Simulation summary

At the TPSS level, CeBiSe2Cl2 (P4mm) shows a DOS near EF (about ±0.2 eV) of 1.252 states/eV per atom, a spin polarisation in the vicinity of the Fermi level of 88.89 % and a maximum site-projected spin moment of 0.858 μ_B.

According to PBEsol, CoMnPdPt (P4mm) (on the lattice of MnFeCoPd) has a DOS near EF (about ±0.2 eV) of 1.342 states/eV per atom, an average vF of 2.221 10⁵ m/s, a spin polarisation in the vicinity of the Fermi level of -42.30 %, a maximum site-projected spin moment of 3.367 μ_B, a Drude plasma energy ħω_p averaged over directions of 5.640 eV and an in-plane Drude plasma frequency of 5.784 eV.

According to MACE-MPA-0 (machine-learned potential), Co3Fe2Pt3 (P4mm) has a cell volume per atom of 13.3 Å³ per atom.

According to SevenNet-0+D3(BJ) (machine-learned potential), ordered BiIn0.5Ga0.5O3 (P-6m2) has a modulus of rigidity (Hill average) of 37.14 GPa, a Hill Young's modulus EH of 102.5 GPa, an elastic stiffness c11 of 173.4 GPa, an elastic stiffness c12 of 126.6 GPa, an elastic stiffness c13 of 122.7 GPa and an elastic stiffness c33 of 197.5 GPa.

At the PBE level, CN2Ta2Ti (Pm) shows a D_calc of 10.88 g/cc, a mean nearest-neighbour distance of 2.095 Å, a length of lattice vector a of 5.101 Å, a cell length b of 2.915 Å, a unit cell dimension c of 5.270 Å and a ∠(a, c) of the conventional cell of 118.9 degrees.

According to PBE, GeIrNiSi (Pm) has a formation energy of -0.45 eV/atom.

At the PBE level, antifluorite K2Se shows a calculated lowest direct bandgap of 2.207 eV.

According to PBE0@PBE, an ultrathin sheet of InSbSe2Te (on the lattice of BiSbSe2Te) (remark: doubtful) has a valence band maximum below the vacuum level of 6.20 eV.